[DFT (PBEsol)] NaSbTi2O6 (C2/m): hole mass (harmonic mean over directions) = 1.151 m_e, shear modulus (Hill average) = 39.12 GPa, Young's modulus (Hill average) = 99.50 GPa, Poisson's ratio (Hill average) = 0.272, longitudinal speed of sound in a polycrystal = 5.710 km/s
[DFT (PBEsol)] alpha-Li2O, biaxially strained by +2.4% in the (110) plane: energy relative to the unstrained cell = 5.276 meV/atom, mean in-plane stress, positive in tension = 4.212 GPa
[DFT (PBEsol)] tetragonal TaNa3Se4 (I-42m, no. 121), under 1.5 GPa pressure: volume = 30 Å³/atom
[r2SCAN+SOC] HfTi2O (Cmmm): calculated band gap = 0.0 eV
[EV93] Sc4Ga3N7 (Immm), on the lattice of Sc4In3N7: calculated band gap = 1.3 eV
[PET-OMat-S (machine-learned potential)] monoclinic Cd3BeTe3S (Cm, no. 8) (remark: without LO-TO splitting): top optical phonon = 493 cm-1
[DFT (PBEsol)] trigonal WHfSi2C4 (P3m1, no. 156): energy of formation = 0.1 eV/atom
[DFT (r2SCAN)] Sn6Si3Ge (R3m): density = 4.964 g/cm³, mean distance to the nearest neighbour = 2.591 Å, lattice constant a = 4.350 Å, lattice constant c = 53.23 Å, mean distance from Ge to its 4 nearest neighbours = 2.593 Å, mean distance from Si to its 4 nearest neighbours = 2.617 Å